First-principles data

Formula & Symmetry & System & Method & Remark & Result \\
\hline
SrIr5Zn7 & C2 & neutral Ir vacancy (next to 4 Ir and 6 Zn), 26-atom cell & r²SCAN & - & density of states within about 0.4 eV of the Fermi energy 0.505 states/eV per atom \\
(100) tetragonal Al$_2$Zn$_2$Mg surface & I4/mmm & 7.7 Å film & HSEsol & - & theoretical energy band gap 0.00 eV \\
orthorhombic Ga$_3$Zn$_3$Zr$_2$ & Pmmm & - & r2SCAN+SOC & - & density of states within about 0.4 eV of the Fermi energy 0.244 states/eV per atom \\
rhombohedral HfGa$_2$MgO$_6$ & R3 & - & HSE & - & theoretical largest gap near E$_F$ 5.432 eV; theoretical energy separation between the highest filled and lowest empty states 5.432 eV \\
GaAl3N4 & P21 & Ge substituting for Ga, 1 in 4 & GGA-PBEsol & - & substitution energy 2.82 eV \\
monoclinic Mo$_4$Zr$_4$CN$_7$ & Pm & neutral interstitial nitrogen ($\mathrm{N_{i}}$), 32-atom cell, from the pure elements & HSE & doubtful: it includes the strain energy of another functional's geometry & E$_f$ 0.30 eV \\
monoclinic Sr$_2$BaS$_3$ & C2/c & - & r²SCAN & - & atomic volume 29.5 Å3/atom \\
(11$\bar{2}$0) hexagonal Sn$_3$Rh$_2$ surface & P6$_3$/mmc & 6.3 Å film & r2SCAN+D3(BJ)-ATM & - & work function Φ 4.60 eV \\
AgBa$_2$Si & - & thin film exposing the (11$\bar{2}$0) face, about 9 Å thick (on the ordered crystal's own axes), with Zn for the outermost Ag & HSE & - & theoretical energy band gap 0.00 eV \\
(10$\bar{1}$0) trigonal AlAuNiZr surface & P$\bar{3}$m1 & 11.0 Å film & EAM (force field) & - & surface energy per unit area 1.51 J m⁻² \\
hexagonal Y$_5$Ge$_3$ & P6$_3$/mcm & potassium atom occupying an yttrium lattice site ($\mathrm{K_{Y}}$) (8-fold site), 1 in 20 & GGA-PBEsol & - & substitution energy 2.38 eV \\
(110) monoclinic AuY$_2$P$_2$O surface & C2/m & 3.8 Å film & HSE & - & theoretical energy band gap 1.50 eV \\
monoclinic AlVO$_3$ & P2$_1$/m & - & PET-OMat-S (machine-learned potential) & not the ground state; without LO-TO splitting & ω$_{max}$(Γ) 816 cm-1 \\
(001) orthorhombic MgCaS$_2$ surface & Cmcm & 16.4 Å film & HSE & - & E$_{vac}$ − E$_{VBM}$ 5.73 eV \\
monoclinic InCu$_2$IrSc$_4$ & C2/m & - & r2SCAN+SOC & - & density of states within about 0.4 eV of the Fermi energy 0.578 states/eV per atom \\
ScRh3 & Pm-3m & (111) surface, 4.5 Å film & r²SCAN & - & average nearest-neighbour interatomic distance 2.639 Å; film thickness measured between the outermost atomic centers 2.487 Å; min. internuclear distance 2.611 Å \\
NiCl2 & P63mc & Al substituting for Ni, 1 in 18 & r2SCAN+rVV10 & - & net μ$_{spin}$ per cell 33 μ_B; maximum site-projected spin moment 1.591 μ_B \\
(100) orthorhombic VAgK$_2$Se$_4$ surface & Fddd & 5.9 Å film & r²SCAN & - & E$_{vac}$ − E$_{VBM}$ 4.04 eV \\
(100) tetragonal PdRh$_2$ surface & I4/mmm & 4.0 Å film & r²SCAN & - & average nearest-neighbour interatomic distance 2.536 Å; film thickness measured between the outermost atomic centers 2.865 Å; min. internuclear distance 2.387 Å \\
trigonal Cu$_3$NiCo$_2$ & P3m1 & - & GGA-PBEsol & - & lowest optical phonon frequency at Γ (imaginary shown as negative) 62.77 cm-1 \\
YLuO3 & Cm & Zr substituting for Lu (site 2 of 3), 1 in 6 & HSE & - & theoretical largest gap near E$_F$ 4.268 eV; theoretical energy separation between the highest filled and lowest empty states 1.218 eV; net μ$_{spin}$ per cell 1 μ_B; maximum site-projected spin moment 0.408 μ_B \\
HfTaAg & P4/nmm & - & r2SCAN+D3(BJ) & - & density of states within about 0.2 eV of the Fermi energy 0.790 states/eV per atom \\
(110) tetragonal AgAuSc surface & P4/mmm & 7.4 Å film & r²SCAN & - & density of states within about 0.2 eV of the Fermi energy 0.666 states/eV per atom \\
monoclinic AgY$_5$Se$_2$S$_2$ & C2/m & - & PET-MAD-S 1.6 (machine-learned potential) & - & shear modulus (VRH average) 34.30 GPa; Hill Young's modulus E$_H$ 89.54 GPa; max. Γ phonon freq. (computed cell) 263.1 cm-1; ΔH$_{mix}$ relative to Y$_5$AgSe$_4$ (C2/m) and Y$_5$AgS$_4$ (C2/m) 2.645 meV atom⁻¹; ν$_H$ 0.305; speed of sound (longitudinal, polycrystalline) 4.716 km s⁻¹ \\
LaNi2In & P63/mmc & Y substituting for La, 1 in 8 & HSE12 & - & density of states within about 0.4 eV of the Fermi energy 0.475 states/eV per atom \\
tetragonal Co$_3$FeSc$_4$ & I4/mmm & gallium atom occupying a cobalt lattice site ($\mathrm{Ga_{Co}}$) (site 1 of 2), 1 in 12 & r2SCAN+rVV10 & - & density of states within about 0.4 eV of the Fermi energy 0.486 states/eV per atom \\
SnCsS$_3$ & - & thin film exposing the (110) face, about 7 Å thick & GGA-PBEsol & - & E$_{vac}$ − E$_{VBM}$ 5.09 eV \\
orthorhombic PNF$_2$ & Cmc2$_1$ & germanium atom occupying a nitrogen lattice site ($\mathrm{Ge_{N}}$), 1 in 8 & vdW-DF-cx & - & theoretical largest gap near E$_F$ 1.807 eV; theoretical energy separation between the highest filled and lowest empty states 0.801 eV \\
tetragonal AgCuPt$_8$ & P4/m & - & optB86b-vdW & - & formation energy per atom -0.02 eV atom⁻¹ \\
(100) orthorhombic Al$_2$Ni$_3$ surface & Fdd2 & 6.3 Å film & HSE & - & density of states within about 0.2 eV of the Fermi energy 0.395 states/eV per atom \\
(101) tetragonal PtV$_8$ surface & I4/mmm & 8.6 Å film & GAM & - & work function Φ 3.62 eV \\
cubic IrMoNbZr & F$\bar{4}$3m & neutral niobium antisite on the zirconium site ($\mathrm{Nb_{Zr}}$), 32-atom cell, from the pure elements & GGA-PBEsol & - & E$_f$ 0.66 eV \\